Computed values

silicon (Si), Sn–H defect pair (Sn_Si–H_i), charge 0, spin 1/2, about C3v symmetry, nucleus: Si with 4 Si at 2.35 to 2.36 Å, 3.95 Å from the atom with the most spin, mean of 3 alike by HSE06 (remark: this charge is never the stable one; sensitive to the k-mesh) → spin-up minus spin-down electron count in the atom's Voronoi cell 0.024 electrons, s-projected spin magnetization within the atom's PAW sphere 0.001 electrons, net p-electron spin within the atom's projector augmented-wave sphere 0.009 electrons, d contribution to the site's PAW-sphere spin magnetisation 0.001 electrons